Computed values

At the r2SCAN level, a (001) film of SiO2 (about 9 Å thick) shows a calculated minimum vertical band gap of 4.107 eV.

According to r2SCAN+rVV10, a (1 0 0) slab of intermetallic SrIn2Al2 (Imm2) (9.4 Å film) has a near-Fermi-level density of states (DOS, window half-width ≈ 0.2 eV) of 0.453 states/eV per atom.